Simulation summary

| Compound | Symmetry | System | Theory | Remark | Result | experiment |
|---|---|---|---|---|---|---|
| Ruddlesden–Popper Nd2Ti2O5S2 | - | at a temperature of 300 K | r2SCAN meta-GGA | - | cutoff frequency for 50% of the phonon heat transport in 100 nm grains 103 1/cm; cutoff frequency for 90% of the phonon heat transport in 100 nm grains 346 1/cm | - |
| K3CaHP2O8 | C2/m | electrons | r²SCAN + spin-orbit coupling | - | Seebeck coefficient at 300 K and a carrier concentration of 1e+18 cm⁻³ -409 uV/K; Seebeck coefficient at 300 K and a carrier concentration of 1e+19 cm⁻³ -218 uV/K; Seebeck coefficient at 300 K and a carrier concentration of 1e+20 cm⁻³ -71 uV/K | - |
| CuNiGaF6 | No. 163 | - | r²SCAN+U | may be too low, without LO-TO splitting | highest phonon frequency ω_max 514 1/cm | - |
| Ca3InP3 | No. 62 | - | r2SCAN meta-GGA | - | vib. free energy (50 K) 35 meV/atom; vib. free energy (100 K) 32 meV/atom; vib. free energy (200 K) 15 meV/atom; vib. free energy (298 K) -12 meV/atom; vib. free energy (600 K) -137 meV/atom; vib. free energy (1000 K) -362 meV/atom | - |
| YCuTe2 | P3m1 | - | HSE06 hybrid DFT | - | optical permittivity ε_opt 9.42; refractive index n 3.07; n_max − n_min 0.033; reflectivity below the band gap 0.259; electronic contribution to the polarizability 19.5 Å³ per formula unit | - |
| Al6C3N2 | R-3m | - | r2SCAN meta-GGA | - | thermal expansion coefficient along the a axis at 300 K 4.2 ppm/K; b-axis CTE at 300 K 4.2 ppm/K; αc(300 K) 5.7 ppm/K | - |
| GaCrMoO6 | No. 102 | - | r²SCAN+U | - | Ga RMS displacement per axis at 298 K 0.067 Å; Cr RMS displacement per axis at 298 K 0.056 Å; Mo RMS displacement per axis at 298 K 0.057 Å; O RMS displacement per axis at 298 K 0.070 Å | - |
| Sr2NbO3N | No. 63 | valence-band holes | r²SCAN + spin-orbit coupling | The undoped crystal's own electrons and holes change the coefficient by 10 μV/K or more up to 10¹⁸ per cm³ at 900 K, and the second set's often at heavier doping and lower temperature too. Those values hang on the gap, and on giving electrons and holes the same relaxation time. r2SCAN usually makes a gap too narrow. HSE06 gives these bands a gap of 1.52 eV | Seebeck coefficient at 300 K and a carrier concentration of 1e+18 cm⁻³ 524 uV/K; Seebeck coefficient at 300 K and a carrier concentration of 1e+19 cm⁻³ 326 uV/K; Seebeck coefficient at 300 K and a carrier concentration of 1e+20 cm⁻³ 132 uV/K; Seebeck coefficient at 300 K and a carrier concentration of 1e+21 cm⁻³ 20 uV/K | - |
| Cr2Ta2O11 | No. 166 | - | r²SCAN+rVV10 | has imaginary modes | most negative phonon frequency -55 1/cm; highest phonon frequency ω_max 1102 1/cm; highest LO phonon frequency at Γ 1102 1/cm | - |
| GdAlO3 | R-3c | at 600 K | r2SCAN meta-GGA | - | frequency below which phonons contribute 50% of κL 235 1/cm; frequency below which phonons contribute 90% of κL 578 1/cm | - |
| Sr6AlIr2O12 | No. 12 | - | r2SCAN meta-GGA | - | Sr RMS displacement per axis at 0 K 0.039 Å; Al RMS displacement per axis at 0 K 0.044 Å; Ir RMS displacement per axis at 0 K 0.024 Å; O RMS displacement per axis at 0 K 0.059 Å | - |
| BaGa2Ge2O8 | No. 14 | - | r2SCAN meta-GGA | - | average on-site harmonic force constant for barium 88 N/m; average on-site harmonic force constant for gallium 388 N/m; average on-site harmonic force constant for germanium 607 N/m; average on-site harmonic force constant for oxygen 274 N/m | - |
| alpha-quartz germanium dioxide | No. 152 | - | r2SCAN meta-GGA | - | average linear thermal expansion coefficient at 300 K 8.4 ppm/K; mean coefficient of linear thermal expansion from 300 to 1000 K 9.9 ppm/K; direction-averaged linear thermal expansivity at 300 K from a full quasi-harmonic calculation 8.5 ppm/K; average Gruneisen parameter at 300 K 0.47; thermal pressure slope αV·KT at 300 K 0.99 MPa/K; zero-point volume expansion 0.77 % of volume | GeO2 (amorphous): Grüneisen parameter = 0.2 (293 K); GeO2 (amorphous, glass): linear thermal expansion coefficient = 7.63 10⁻⁶/K (298 to 573 K) |
| BaAgP | No. 194 | - | r²SCAN+rVV10 and r²SCAN | - | main Raman peak position 226 1/cm; percent of the area under the Raman spectrum due to the strongest band 76; absolute Raman efficiency of the dominant peak 2300 ×10⁻⁹ per cm per sr; combined scattering efficiency of all Raman-active modes 3000 ×10⁻⁹ per cm per sr; mean ε∞ 10.78 | - |
| MgZnSnO4 | No. 74 | - | r2SCAN meta-GGA | without LO-TO splitting | highest optical phonon frequency at Γ 654 1/cm | - |
| Zr2Ni2GaBi | No. 122 | - | r2SCAN meta-GGA | - | highest phonon frequency ω_max 261 1/cm; highest LO phonon frequency at Γ 261 1/cm; average phonon wavenumber 170 1/cm; θD (from mean phonon frequency) 325 K; widest phononic band gap 0 1/cm; zero-point vibrational energy 31.5 meV/atom | - |
| Gd3BiO7 | No. 2 | at a temperature of 600 K | r2SCAN meta-GGA | - | frequency below which phonons contribute 50% of κL 44 1/cm; frequency below which phonons contribute 90% of κL 196 1/cm | - |
| La3RuI3 | No. 11 | conduction-band electrons | r²SCAN + spin-orbit coupling | The undoped crystal's own electrons and holes change the coefficient by 10 μV/K or more up to 10²⁰ per cm³ at 300 K, up to 10²¹ at 600 K and up to 10²¹ at 900 K, and the second set's often at heavier doping and lower temperature too. Those values, of which some even have their sign reversed, hang on the overlap, and on giving electrons and holes the same relaxation time. r2SCAN can close a real gap. HSE06 gives these bands a gap of 0.14 eV | maximum S²σ/τ at 300 K 12 ×10¹⁰ W/(m K² s); maximum S²σ/τ at 600 K 7.5 ×10¹⁰ W/(m K² s); maximum S²σ/τ at 900 K 2.2 ×10¹⁰ W/(m K² s) | - |
| Sr7Y6SF30 | No. 148 | - | r2SCAN meta-GGA | - | r.m.s. amplitude of thermal vibration of F along the c-axis at T = 298 K 0.110 Å; root mean square atomic displacement (F, ⊥ c, 298 K) 0.108 Å | - |
| SiTe2 | I-42d | - | r²SCAN and r²SCAN+rVV10 | - | optical permittivity ε_opt 8.14; phonon contribution to the static permittivity 1.84; refractive index n 2.85; n_max − n_min 0.024; reflectivity below the band gap 0.231; electronic contribution to the polarizability 16.7 Å³ per formula unit | - |
| NH4AgMoS4 | No. 82 | - | r²SCAN + spin-orbit coupling | The undoped crystal's own electrons and holes change the coefficient by 10 μV/K or more up to 10¹⁸ per cm³ at 900 K, and the second set's often at heavier doping and lower temperature too. Those values hang on the gap, and on giving electrons and holes the same relaxation time. r2SCAN usually makes a gap too narrow. HSE06 gives these bands a gap of 2.02 eV | Seebeck coefficient S of the undoped material at 900 K 144 uV/K | - |
| AsPO5 | No. 19 | - | r2SCAN meta-GGA | - | shortest P–O bond length 1.53 Å; shortest As–O bond length 1.76 Å | - |
| Ba2Cu2TeSF2 | No. 99 | valence-band holes | HSE06 + spin-orbit coupling | - | maximum S²σ/τ at 300 K 5.6 ×10¹⁰ W/(m K² s); maximum S²σ/τ at 600 K 18 ×10¹⁰ W/(m K² s); maximum S²σ/τ at 900 K 33 ×10¹⁰ W/(m K² s) | - |
| quasi-skutterudite Ca3Co4Sn13 | - | - | r2SCAN meta-GGA | - | average phonon frequency of the Ca atoms 153 1/cm; average phonon frequency of the Co atoms 189 1/cm; average phonon frequency of the Sn atoms 100 1/cm | - |